DFT results

Crystal & Symmetry & Theory & Result & observed \\
\hline
Rh$_3$In$_2$Ni$_3$O$_{12}$ & R3, rhombohedral & r²SCAN & density 7.13 g/cm³; energy of cohesion 4.61 eV atom⁻¹; density of states at the Fermi level 0.407 per eV per atom & - \\
CuLi$_2$Cs$_3$Te$_3$ & Cmme, orthorhombic & r²SCAN+rVV10 & density 4.48 g/cm³; energy above the convex hull of competing phases 59 meV/atom; energy of cohesion 2.95 eV atom⁻¹ & - \\
W$_2$InO$_6$ & Ima2, orthorhombic & r²SCAN & density 6.96 g/cm³; energy above the convex hull of competing phases 62 meV/atom; energy of cohesion 5.96 eV atom⁻¹ & - \\
V$_4$CsC$_4$ & Cmmm, orthorhombic & r²SCAN & density 4.70 g/cm³; energy above the convex hull of competing phases 277 meV/atom; energy of cohesion 5.80 eV atom⁻¹; density of states at the Fermi level 0.48 per eV per atom & - \\
Ba$_3$O$_2$Te & I4/mmm, tetragonal & r²SCAN+rVV10 & density 5.54 g/cm³; energy above the convex hull of competing phases 33 meV/atom; energy of cohesion 5.05 eV atom⁻¹ & - \\
SnMgS$_3$ & Cmc2$_1$, orthorhombic & rev-vdW-DF2 & density 3.41 g/cm³; energy above the convex hull of competing phases 54 meV/atom & - \\
Co$_{16}$CP$_{15}$ & Cm, monoclinic & GGA-PBEsol & density 6.76 g/cm³; energy above the convex hull of competing phases 62 meV/atom; density of states at the Fermi level 0.51 per eV per atom & - \\
AlCa$_3$O & Pm-3m, cubic & r²SCAN & density 2.42 g/cm³; energy above the convex hull of competing phases 13 meV/atom; energy of cohesion 3.94 eV atom⁻¹; density of states at the Fermi level 0.54 per eV per atom & - \\
WTaSrBaO$_3$N$_3$ & Cc, monoclinic & r²SCAN+rVV10 & density 8.15 g/cm³; energy of cohesion 6.51 eV atom⁻¹ & - \\
NaBaLaSiO5 & Ima2 & r²SCAN & density 5.18 g/cm³; energy above the convex hull of competing phases 36 meV/atom; energy of cohesion 6.00 eV atom⁻¹ & - \\
CuGdNaGe$_{24}$Si$_{32}$P$_5$ & P1, triclinic & r²SCAN & density 3.76 g/cm³; energy of cohesion 4.19 eV atom⁻¹ & - \\
RbTe$_3$ & Cmcm, orthorhombic & r²SCAN+rVV10 & density 5.14 g/cm³; energy above the convex hull of competing phases 109 meV/atom; energy of cohesion 2.54 eV atom⁻¹; density of states at the Fermi level 0.42 per eV per atom & - \\
calcium thorium phosphate & Pmmn, orthorhombic & r²SCAN & density 4.90 g/cm³; energy above the convex hull of competing phases 7 meV/atom; energy of cohesion 6.34 eV atom⁻¹ & CaTh(PO4)2 (brabantite, monazite type, P21/c): density 5.27 g/cm³ (calculated from cell) \\
Ca$_4$H$_8$N$_2$ & C2/m, monoclinic & r²SCAN & density 1.99 g/cm³; energy above the convex hull of competing phases 68 meV/atom; energy of cohesion 3.27 eV atom⁻¹ & - \\
Y$_2$C$_2$Sb & C2/m, monoclinic & r²SCAN+rVV10 & density 5.43 g/cm³; energy above the convex hull of competing phases 108 meV/atom; energy of cohesion 6.09 eV atom⁻¹; density of states at the Fermi level 0.26 per eV per atom & - \\
Si$_7$C$_7$H$_9$ & C2/m, monoclinic & r²SCAN & density 1.94 g/cm³; energy above the convex hull of competing phases 103 meV/atom; energy of cohesion 4.79 eV atom⁻¹ & - \\
Fe4CoAs4 & I4/m & r²SCAN & density 7.20 g/cm³; energy of cohesion 3.92 eV atom⁻¹; density of states at the Fermi level 0.396 per eV per atom & - \\
Ti5CN3 & R-3m & r²SCAN & density 5.10 g/cm³; energy above the convex hull of competing phases 84 meV/atom; energy of cohesion 6.59 eV atom⁻¹; density of states at the Fermi level 0.55 per eV per atom & - \\
AlCu$_3$LiSbO$_6$ & P-6c2, hexagonal & r²SCAN & density 5.54 g/cm³; energy above the convex hull of competing phases 5 meV/atom; energy of cohesion 4.68 eV atom⁻¹ & - \\
ZrMg$_2$Ba$_{12}$As$_8$Se$_4$ & P2, monoclinic & r²SCAN+rVV10 & density 4.87 g/cm³; energy above the convex hull of competing phases 34 meV/atom; energy of cohesion 4.25 eV atom⁻¹ & - \\
V$_2$LaSr$_5$O$_7$N$_3$ & P2$_1$, monoclinic & r²SCAN & density 4.83 g/cm³; energy above the convex hull of competing phases 105 meV/atom; energy of cohesion 5.65 eV atom⁻¹ & - \\
CdSnF4 & C2/c & GGA-PBEsol & density 5.51 g/cm³; energy above the convex hull of competing phases 34 meV/atom & - \\
ZnY$_2$SbBr & R-3m, rhombohedral & r²SCAN & density 5.26 g/cm³; energy above the convex hull of competing phases 25 meV/atom; density of states at the Fermi level 0.41 per eV per atom & - \\
Ag2As2O7 & Fd-3m & r²SCAN & density 6.90 g/cm³; energy above the convex hull of competing phases 92 meV/atom; energy of cohesion 3.67 eV atom⁻¹; density of states at the Fermi level 0.04 per eV per atom & - \\
Cu$_3$Sc & Pmmn, orthorhombic & r²SCAN & density 7.05 g/cm³; energy above the convex hull of competing phases 35 meV/atom; energy of cohesion 4.12 eV atom⁻¹; density of states at the Fermi level 0.42 per eV per atom & - \\
Mg$_3$TeSe$_2$ & Cmcm, orthorhombic & r²SCAN+rVV10 & density 4.46 g/cm³; energy above the convex hull of competing phases 41 meV/atom; energy of cohesion 3.51 eV atom⁻¹ & - \\
Cu$_{29}$Se$_{16}$ & Pm, monoclinic & r²SCAN & density 6.73 g/cm³; energy above the convex hull of competing phases 40 meV/atom; energy of cohesion 3.54 eV atom⁻¹; density of states at the Fermi level 0.36 per eV per atom & - \\
Ir$_8$Sr$_3$Ge$_7$Si & Amm2, orthorhombic & r²SCAN & density 10.97 g/cm³; energy above the convex hull of competing phases 86 meV/atom; energy of cohesion 5.56 eV atom⁻¹; density of states at the Fermi level 0.30 per eV per atom & - \\
Zr$_6$Y$_2$SrN$_9$ & R-3m, rhombohedral & r²SCAN & density 6.63 g/cm³; energy above the convex hull of competing phases 16 meV/atom; energy of cohesion 6.71 eV atom⁻¹; density of states at the Fermi level 0.19 per eV per atom & - \\
Nb$_{18}$N$_{19}$ & Pmm2, orthorhombic & r²SCAN & density 7.93 g/cm³; energy above the convex hull of competing phases 24 meV/atom; energy of cohesion 6.89 eV atom⁻¹; density of states at the Fermi level 0.15 per eV per atom & - \\
MnYGe & P4/nmm, tetragonal & r²SCAN & density 5.98 g/cm³; energy above the convex hull of competing phases -47 meV/atom; energy of cohesion 4.46 eV atom⁻¹; density of states at the Fermi level 0.25 per eV per atom & - \\
Pd$_7$Se$_4$ & P2$_1$2$_1$2, orthorhombic & HSE & density 9.21 g/cm³; energy above the convex hull of competing phases 22 meV/atom & density 9.39 g/cm³ (annealed at 405 C) \\